Crystal, Space group, Case, Method, Remark, Result
SrCa2SbN, P4/mmm, electrons, HSE06 + spin-orbit coupling, -, S at carrier concentration 1e+18 cm⁻³ and T = 900 K -516 uV/K; S at carrier concentration 1e+19 cm⁻³ and T = 900 K -354 uV/K; S at carrier concentration 1e+20 cm⁻³ and T = 900 K -173 uV/K
KLaO2, R-3m, electrons, r2SCAN + spin-orbit coupling, -, S at carrier concentration 1e+18 cm⁻³ and T = 900 K -719 uV/K; S at carrier concentration 1e+19 cm⁻³ and T = 900 K -521 uV/K; S at carrier concentration 1e+20 cm⁻³ and T = 900 K -325 uV/K; S at carrier concentration 1e+21 cm⁻³ and T = 900 K -146 uV/K
tetragonal BaF11LiZr2, "I4/m, #87", CB electrons, HSE06 + spin-orbit coupling, "The electrons are so heavy that they may hop rather than move in bands, which the calculation assumes", S at carrier concentration 1e+18 cm⁻³ and T = 900 K -885 uV/K; S at carrier concentration 1e+19 cm⁻³ and T = 900 K -686 uV/K; S at carrier concentration 1e+20 cm⁻³ and T = 900 K -488 uV/K; S at carrier concentration 1e+21 cm⁻³ and T = 900 K -292 uV/K
orthorhombic BaN2O2Si2, "Pbcn, #60", CB electrons, r2SCAN + spin-orbit coupling, -, S at carrier concentration 1e+18 cm⁻³ and T = 900 K -628 uV/K; S at carrier concentration 1e+19 cm⁻³ and T = 900 K -430 uV/K; S at carrier concentration 1e+20 cm⁻³ and T = 900 K -232 uV/K; S at carrier concentration 1e+21 cm⁻³ and T = 900 K -56 uV/K
beta-stannous pyrophosphate, -, CB electrons, HSE06 + spin-orbit coupling, -, S at carrier concentration 1e+18 cm⁻³ and T = 900 K -610 uV/K; S at carrier concentration 1e+19 cm⁻³ and T = 900 K -412 uV/K; S at carrier concentration 1e+20 cm⁻³ and T = 900 K -218 uV/K; S at carrier concentration 1e+21 cm⁻³ and T = 900 K -49 uV/K
tetragonal FK5La4O16Si4, "I-4, #82", positive charge carriers (holes), r2SCAN + spin-orbit coupling, "The holes are so heavy that they may hop rather than move in bands, which the calculation assumes", S at carrier concentration 1e+18 cm⁻³ and T = 900 K 893 uV/K; S at carrier concentration 1e+19 cm⁻³ and T = 900 K 694 uV/K; S at carrier concentration 1e+20 cm⁻³ and T = 900 K 496 uV/K; S at carrier concentration 1e+21 cm⁻³ and T = 900 K 299 uV/K
BaIn2O4, P21/c, holes, hybrid DFT (HSE06), -, S at carrier concentration 1e+18 cm⁻³ and T = 900 K 713 uV/K; S at carrier concentration 1e+19 cm⁻³ and T = 900 K 514 uV/K; S at carrier concentration 1e+20 cm⁻³ and T = 900 K 315 uV/K; S at carrier concentration 1e+21 cm⁻³ and T = 900 K 113 uV/K
monoclinic BrCdS2Sb, "C2/m, #12", CB electrons, HSE06 + spin-orbit coupling, -, S at carrier concentration 1e+18 cm⁻³ and T = 900 K -640 uV/K; S at carrier concentration 1e+19 cm⁻³ and T = 900 K -442 uV/K; S at carrier concentration 1e+20 cm⁻³ and T = 900 K -245 uV/K; S at carrier concentration 1e+21 cm⁻³ and T = 900 K -48 uV/K
cubic PbTe2, "Pa-3, #205", CB electrons, r2SCAN + spin-orbit coupling, "The undoped crystal's own electrons and holes change the coefficient by 10 μV/K or more up to 10¹⁹ per cm³ at 300 K, up to 10²⁰ at 600 K and up to 10²¹ at 900 K, and the second set's often at heavier doping and lower temperature too. Those values, of which some even have their sign reversed, hang on the gap, and on giving electrons and holes the same relaxation time. r2SCAN can close a real gap. HSE06 gives these bands no gap", S at carrier concentration 1e+18 cm⁻³ and T = 900 K 54 uV/K; S at carrier concentration 1e+19 cm⁻³ and T = 900 K 43 uV/K; S at carrier concentration 1e+20 cm⁻³ and T = 900 K -66 uV/K; S at carrier concentration 1e+21 cm⁻³ and T = 900 K -135 uV/K
Bi4MgO8, P-1, electrons, r2SCAN + spin-orbit coupling, "The undoped crystal's own electrons and holes change the coefficient by 10 μV/K or more up to 10¹⁸ per cm³ at 900 K, and the second set's often at heavier doping and lower temperature too. Those values hang on the gap, and on giving electrons and holes the same relaxation time. r2SCAN usually makes a gap too narrow. HSE06 gives these bands a gap of 1.68 eV", S at carrier concentration 1e+18 cm⁻³ and T = 900 K -571 uV/K; S at carrier concentration 1e+19 cm⁻³ and T = 900 K -479 uV/K; S at carrier concentration 1e+20 cm⁻³ and T = 900 K -285 uV/K; S at carrier concentration 1e+21 cm⁻³ and T = 900 K -108 uV/K
monoclinic Se4Sn3Sr, "Pm, #6", positive charge carriers (holes), HSE06 + spin-orbit coupling, -, S at carrier concentration 1e+18 cm⁻³ and T = 900 K 444 uV/K; S at carrier concentration 1e+19 cm⁻³ and T = 900 K 327 uV/K; S at carrier concentration 1e+20 cm⁻³ and T = 900 K 156 uV/K; S at carrier concentration 1e+21 cm⁻³ and T = 900 K 86 uV/K
boron subarsenide (B6As), -, positive charge carriers (holes), r2SCAN + spin-orbit coupling, -, S at carrier concentration 1e+18 cm⁻³ and T = 900 K 816 uV/K; S at carrier concentration 1e+19 cm⁻³ and T = 900 K 618 uV/K; S at carrier concentration 1e+20 cm⁻³ and T = 900 K 421 uV/K; S at carrier concentration 1e+21 cm⁻³ and T = 900 K 232 uV/K